First-principles data

Pb2Zn5S5Se2 [R3m] was studied in SG4, where its hole mass (harmonic mean over directions) equals 0.398 m_e. Within PBEsol, zinc oxide (ZnO) (+2.25% shear strain between [11-20] and [1-100]) is found to have a hole mass (harmonic mean over directions) of 0.429 m_e, an energy relative to the unstrained cell of 0.706 meV/atom and a shear stress of 0.861 GPa. In the lab, unstrained ZnO (P63mc) shows a hole mass of 0.59 m_e (overall value). orthorhombic HgMg3S3Se [Amm2] was studied in r²SCAN, where its hole mass (harmonic mean over directions) equals 0.536 m_e, its shear modulus (Hill average) equals 18.61 GPa, its Young's modulus (Hill average) equals 50.37 GPa, its Poisson's ratio (Hill average) equals 0.353 and its longitudinal speed of sound in a polycrystal equals 4.626 km/s. Within r²SCAN+D3(BJ), tetragonal C8H32N4O16P4 [I-4] (at 1 GPa) (remark: doubtful: two programs disagree under rVV10) is found to have a hole mass (harmonic mean over directions) of 8.237 m_e. Within OFR2, monoclinic Sr2SiH8 [C2/m] (remark: doubtful) is found to have a hole mass (harmonic mean over directions) of 2.464 m_e. monoclinic C2P4O4Se3 [C2/c] was studied in r²SCAN+D4 (remark: doubtful), where its hole mass (harmonic mean over directions) equals 1.099 m_e. hexagonal Al4SiC4 (at 4.5 GPa) was studied in PBEsol, where its hole mass (harmonic mean over directions) equals 1.097 m_e. Within PBEsol, rhombohedral ZnCd3Se2Te2 [R3m] (remark: doubtful: the gap is so narrow that the bands may be inverted) is found to have a hole mass (harmonic mean over directions) of 0.124 m_e. Within rev-vdW-DF2, monoclinic Mo4SSe6Te [Cm] is found to have a hole mass (harmonic mean over directions) of 1.144 m_e. rhombohedral Mg3BeS2Se2 [R3m] was studied in PBEsol, where its hole mass (harmonic mean over directions) equals 0.619 m_e, its shear modulus (Hill average) equals 19.10 GPa, its Young's modulus (Hill average) equals 51.64 GPa, its elastic constant C11 equals 87.22 GPa and its elastic constant C12 equals 41.85 GPa. triclinic Sb3P5O14 [P-1] was studied in r²SCAN (remark: doubtful), where its hole mass (harmonic mean over directions) equals 3.536 m_e. PbSrPBr [R3m] was studied in PBEsol, where its hole mass (harmonic mean over directions) equals 0.703 m_e. hexagonal TiPbTeO6 [P-6c2] was studied in PBEsol, where its hole mass (harmonic mean over directions) equals 0.642 m_e, its shear modulus (Hill average) equals 37.11 GPa, its Young's modulus (Hill average) equals 99.34 GPa, its elastic constant C11 equals 204.6 GPa and its elastic constant C12 equals 122.9 GPa. Within r²SCAN, trigonal Mg7CdS6Se2 [P3m1] (+2% biaxial strain in the (0001) plane) is found to have a hole mass (harmonic mean over directions) of 0.738 m_e, an energy relative to the unstrained cell of 5.899 meV/atom and a mean in-plane stress, positive in tension of 2.001 GPa. orthorhombic GaZnNO [Pca21] (+3% uniaxial strain along [100]) was studied in r²SCAN, where its hole mass (harmonic mean over directions) equals 0.467 m_e, its energy relative to the unstrained cell equals 7.018 meV/atom and its uniaxial stress, positive in tension equals 6.503 GPa. rhombohedral ScInK2I6 [R3] was studied in PBEsol, where its hole mass (harmonic mean over directions) equals 0.932 m_e. Within r²SCAN+D3(BJ), C6H8As2O4S [P21/m] is found to have a hole mass (harmonic mean over directions) of 0.681 m_e. WSnO4 [Pnna] (+2.4% shear strain between [010] and [001]) was studied in PBEsol, where its hole mass (harmonic mean over directions) equals 1.399 m_e, its energy relative to the unstrained cell equals 1.489 meV/atom and its shear stress equals 1.454 GPa. Pb2H4O2SSe [Pc] was studied in rVV10, where its hole mass (harmonic mean over directions) equals 0.637 m_e. C7H4NiO2S7 [C2/c] was studied in TASK (remark: doubtful), where its hole mass (harmonic mean over directions) equals 5.655 m_e. rhombohedral Zn3Mg4O7 [R-3m] (-2% biaxial strain in the (0001) plane) was studied in LDA, where its hole mass (harmonic mean over directions) equals 1.135 m_e. monoclinic Pb2H7NS [Cc] was studied in rVV10, where its hole mass (harmonic mean over directions) equals 0.894 m_e. orthorhombic indium monosulfide (InS) [Pnnm] was studied in GLLB-SC, where its hole mass (harmonic mean over directions) equals 0.822 m_e. Within PBEsol, wurtzite BP [P63mc] (+2.25% shear strain between [1-100] and [11-20]) is found to have a hole mass (harmonic mean over directions) of 0.362 m_e, an energy relative to the unstrained cell of 3.188 meV/atom and a shear stress of 3.938 GPa.